| formula | space group | functional | result |
|---|---|---|---|
| In3GaN4 | I-42m | HSE06 | complexity factor of the electrons in HSE06 0.9; electron mass in HSE06, in the lightest direction 0.09 mₑ; electron mass in HSE06, in the heaviest direction 0.10 mₑ; least vertical distance from the electrons' band to the next, near its edge, in HSE06 2.98 eV; assured complexity factor of the electrons in HSE06 0.9; assured density-of-states mass of the electrons in HSE06 0.09 mₑ |
| orthorhombic indium aluminum nitride (InAlN2) | Pna21 | HSE06 | complexity factor of the electrons in HSE06 1; electron mass in HSE06, in the lightest direction 0.23 mₑ; electron mass in HSE06, in the heaviest direction 0.26 mₑ; least vertical distance from the electrons' band to the next, near its edge, in HSE06 2.62 eV; assured complexity factor of the electrons in HSE06 1; assured density-of-states mass of the electrons in HSE06 0.23 mₑ |
| In4GaN5 | P21 | HSE06 | complexity factor of the electrons in HSE06 0.9; electron mass in HSE06, in the lightest direction 0.10 mₑ; electron mass in HSE06, in the heaviest direction 0.11 mₑ; assured complexity factor of the electrons in HSE06 0.9; assured density-of-states mass of the electrons in HSE06 0.10 mₑ; least vertical distance from the electrons' band to the next, near its edge, in HSE06, up to 5 eV 3.02 eV |
| cubic gallium aluminum antimonide (Ga7AlSb8) | F-43m | HSE06 | complexity factor of the electrons in HSE06 0.9; electron mass in HSE06, in the lightest direction 0.07 mₑ; electron mass in HSE06, in the heaviest direction 0.07 mₑ; least vertical distance from the electrons' band to the next, near its edge, in HSE06 0.03 eV; assured complexity factor of the electrons in HSE06 0.9; assured density-of-states mass of the electrons in HSE06 0.06 mₑ |